Simulation summary

α-cristobalite SiO2(101) surface with 4.9 single silanol groups per nm², Mn atom (in C5H5Mn; bonded to 5 C, and to 2 O of the surface) of the adsorbed product of the step O-H* + MnCp2 → O-Mn(C5H5)* + CpH, adsorption density 0.61 nm⁻²; PBEsol ΔSCF on r2SCAN+rVV10 geometries (remark: not checked against measurements; the product may have lower forms; less sure, as electrons probably drifted into a level that the hole pulls down; about the mean of a spin-split line; less sure for a transition metal in a compound); core-level Mn 2p3/2 binding-energy shift (relative to Mn bonded to 8 C in gaseous Mn(MeCp)(CO)3): 0.05 eV